First-principles data

With ωB97X-D3(BJ), we obtain for the pre-reactive complex in the gas-phase reaction of ScCl₃ with HN(CH₃)₂ forming Sc(N(CH₃)₂)Cl₂ and HCl (in the singlet electronic state) a Sc-Cl bond length (bond that breaks during the reaction) of 2.30 Å, a Mayer bond order of the Sc–Cl bond broken in the reaction of 1.01, a H-N bond length (bond that breaks during the reaction) of 1.02 Å, a Mayer bond order of the H–N bond broken in the reaction of 0.94, a r_Sc–N (bond formed during the reaction) of 2.23 Å and a Mayer bond order of the Sc–N bond formed in the reaction of 0.45. With PBE0-D3(BJ), we obtain for gaseous ScCl3(NMe3) a r(Sc-Cl) between the central atom and the ligand of 2.306 Å, a r(Sc-N) between the central atom and the ligand of 2.241 Å, a partial charge on the central Sc from IAO population analysis of 1.24 e and an atoms-in-molecules (AIM) charge of the central Sc atom of 2.00 e.